{"formula": "monoclinic BaZrPbO5", "sg": "C2/c, no. 15", "case": "+1% (100) biaxial strain", "xc": "PBEsol", "mean electron effective mass [m_e]": 0.35}
{"formula": "orthorhombic ordered In0.5Ga0.25Al0.25N", "sg": "Imm2, no. 44", "case": "+1% (001) biaxial strain", "xc": "PBEsol", "mean electron effective mass [m_e]": 0.12}
{"formula": "orthorhombic LiLa2O3H", "sg": "Immm, no. 71", "case": "[100]–[010] shear strain: +4.5%", "xc": "PBEsol", "mean electron effective mass [m_e]": 0.62}
{"formula": "cubic Li3GaN2", "sg": "Ia-3, no. 206", "case": "-3% (110) biaxial strain", "xc": "PBEsol", "mean electron effective mass [m_e]": 0.38}
{"formula": "tetragonal ordered Cs0.5K0.5MgSb0.75As0.25", "sg": "I4mm, no. 107", "xc": "SCAN", "mean electron effective mass [m_e]": 0.18}
{"formula": "orthorhombic LuSeCl", "sg": "Pmmn, no. 59", "xc": "LDA", "remark": "doubtful", "mean electron effective mass [m_e]": 0.48}
{"formula": "trigonal CsMgIrCl6", "sg": "P312, no. 149", "xc": "SCAN+rVV10", "remark": "doubtful", "mean electron effective mass [m_e]": 5.06}
{"formula": "cubic Ca2Ta2O7", "sg": "Fd-3m, no. 227", "case": "+1.6% strain applied along the [111] axis", "xc": "r2SCAN", "mean electron effective mass [m_e]": 0.71}
{"formula": "rhombohedral SbInF6", "sg": "R-3, no. 148", "case": "-1.5% (0001) biaxial strain", "xc": "r2SCAN", "remark": "doubtful", "mean electron effective mass [m_e]": 0.60}
{"formula": "monoclinic MgZn2Cl6", "sg": "C2/m, no. 12", "xc": "r2SCAN+rVV10", "mean electron effective mass [m_e]": 0.45}
{"formula": "monoclinic MgGeO3", "sg": "P21/m, no. 11", "case": "+1.5% strain applied along the [010] axis", "xc": "rev-vdW-DF2", "mean electron effective mass [m_e]": 0.37}
{"formula": "hexagonal LaYO3", "sg": "P-6m2, no. 187", "xc": "HSE06", "mean electron effective mass [m_e]": 0.52}